Simulation summary

Task: estimate the HSE06 result for a chlorine atom occupying an oxygen lattice site neighboring a hafnium atom occupying an aluminum lattice site in corundum (Al2O3) (remark: the host may rearrange around Cl_O–Hf_Al(-3); some electrons of Cl_O–Hf_Al(-3) may be the host's own; a lower state of Cl_O–Hf_Al(-3) may be missing).
Answer: net spin moment (charge -3) 1 μB